compound; case; method; remark; result
Al(C₂H₅)₂(acac) on Al-terminated NiAl(100); acac: acetylacetonate; optB88-vdW//rev-vdW-DF2; the same calculation in rev-vdW-DF2 missed its lab check; "adsorption energy (negative if bound) -3.36 eV; formation energy (against Al(s), CH4(g), H2O(g) and H2(g)) 2.48 eV"
HI on CH₂CHCHCH₂/Mo(110) at a precoverage of 1.8 CH₂CHCHCH₂/nm²; simulation cell of 1.12 nm² in the surface plane; optB88-vdW//rev-vdW-DF2; "the same calculation in rev-vdW-DF2 missed its lab check on clean surfaces; the layer has a lower arrangement that the search missed"; adsorption energy (negative if bound) -0.84 eV
Ti(C₆H₆)₂ on I-covered, Si-terminated TiSi₂(111) (C54 phase, I coverage 5.5 nm⁻²); simulation cell of 1.82 nm² in the surface plane; rev-vdW-DF2; this method missed its lab check on clean surfaces; adsorption energy (negative if bound) -1.18 eV
SiHCl3 adsorbed on bare β-Si3N4(0001); coverage 0.67 per nm², intact; r2SCAN+rVV10; "not checked against measurements; the surface is metastable, as it has a lower form; at best metastable, as a reacted form is lower in r2SCAN+rVV10"; adsorption energy (negative if bound) -3.24 eV
SiH2Cl2 adsorbed on Ru/Si-terminated CsCl-type RuSi(110) precovered with 2.1 tmm per nm²; 0.97 nm² cell, tmm: trimethylenemethane; optB88-vdW//rev-vdW-DF2; "the same calculation in rev-vdW-DF2 missed its lab check on clean surfaces; the surface itself rearranges; the layer rearranges into a higher form than its reference, and a lower one may exist; an adsorbed state may be short-lived; it may split as it lands"; "adsorption energy (negative if bound) -1.26 eV; change in adsorption energy from the clean surface (positive if weaker) 0.26 eV"
adsorbed AlH₂F on Al/Ru-terminated RuAl(110); -; r2SCAN+rVV10//rev-vdW-DF2; "the same calculation in rev-vdW-DF2 missed its lab check; the slab's lower magnetic state isn't used"; "adsorption energy (negative if bound) -4.31 eV; formation energy (against Al(s), HF(g) and H2(g)) -4.63 eV"
dicobalt hexacarbonyl tert-butylacetylene adsorbed on hydroxylated monoclinic HfO2(-111), with 2.3 terminal OH, 2.3 bridging OH and 2.3 H2O per nm²; non-dissociative adsorption, θ = 0.76 nm⁻²; r2SCAN+rVV10; not checked against measurements; adsorption energy (negative if bound) -1.02 eV
adsorbed CH₃CH(CH₃)OH on the ruthenium (0001) surface already bearing 1.9 methylcyclopentadienyl groups per square nanometer; simulation cell of 1.59 nm² in the surface plane; r2SCAN+rVV10//rev-vdW-DF2; the same calculation in rev-vdW-DF2 missed its lab check on clean surfaces; adsorption energy (negative if bound) -0.96 eV